{"formula": "wurtzite-derived Zn3WN4", "case": "Sn_W", "xc": "the study of a defect (r2SCAN, against HSE06's band edges, with one trapped carrier's self-interaction removed)", "defect formation energy (DFE) with EF at the center of the band gap, under defect-favoring growth conditions [eV]": 3.63, "defect formation energy at mid-gap on the lowest-energy site under the most favorable growth conditions [eV]": 3.63}